Simulation summary

Ag3MnCr2Se6 [#12]
functional: r²SCAN
ρ × λ (worst axis): 76.0 ×10⁻¹⁶ Ω m²
charge-current spin polarization P_j: 99 %

C5H7N3O4 [P-1]
functional: r2SCAN+rVV10
hole effective mass along [101]: 15 mₑ
hole effective mass at 15° from [1−1−1]: 22 mₑ

NaLi2IBr2 [#36]
functional: HSE06
calculated E_g (direct): 5.36 eV
calculated band gap with SOC: 5.09 eV
calculated E_g^dir (with SOC): 5.09 eV

DyCuPb [#194]
functional: HSE06
remark: 4f levels left out
calculated band-gap energy: 0.00 eV

Sc6SnBi2Te3 [#12]
functional: r2SCAN+rVV10
calculated band gap with SOC: 0.00 eV

DyErO2Te [#11]
functional: r²SCAN
cell volume per atom: 19.9 Å³ per atom

C9H17NO6 [P21]
functional: r2SCAN+rVV10
formation energy: -0.52 eV/atom

CaLaAgTeSe2 [#63]
functional: r2SCAN+rVV10
valence-band separation E_v1 − E_v2: 0.12 eV

La5FeAu2 [Pbam]
functional: r²SCAN
DOS(E_F) (with SOC): 0.87 per eV per atom

4H-BaCrO3 [P63/mmc]
functional: r2SCAN+U
real part of the dielectric function at 633 nm: 3.7
Im(ε) at 633 nm: 1.6

CaMnIn4Se8 [#160]
functional: r2SCAN+rVV10
bulk elastic modulus: 57 GPa

Sm2(C4O4)3·4H2O [#14]
functional: r2SCAN+rVV10
m_h* (DOS): 11 mₑ
N_V (300 K): 8.7e+20 per cm³
valence-band separation E_v1 − E_v2: 0.00 eV

Hf2ZrGeO8 [#121]
functional: r²SCAN
modulus of elasticity in shear: 44.8 GPa
E-modulus: 126 GPa
Poisson ratio: 0.41
density: 8.26 g/cm³
bulk modulus of elasticity: 221 GPa
elastic anisotropy index Aᵁ: 10

Ni3Ge [#225]
functional: r²SCAN
bare intraband plasma frequency ħω_p: 6.08 eV
lowest volume plasmon energy E_p: 16.36 eV
plasmonic quality factor −ε_1/ε_2 at 633 nm: 0.31
solar absorptivity of the opaque material: 39 %
visible light transmittance of a 10 nm film: 35 %
⟨ε_2^inter⟩ (800–2500 nm): 21

cesium hydride [#221]
functional: r2SCAN+rVV10
convex hull distance ΔE_hull: 0.0 meV per atom
atomization energy per atom: 1.86 eV/atom
density: 4.17 g/cm³
experiment: CsH (Fm-3m): cohesive energy 82 kcal/mol, or 1.78 eV per atom (atomization energy per formula unit); CsH (cubic, Fm-3m): density 3.41 g/cm³

Cs3BeCl5 [#140]
functional: r2SCAN+rVV10 shifted to the HSE06 gap
long-wavelength refractive index: 1.65
optical dielectric constant: 2.72
589 nm refractive index: 1.67
birefringence Δn at long wavelengths: 0.001
Δn(589 nm): 0.001
Abbe number (ν_d): 53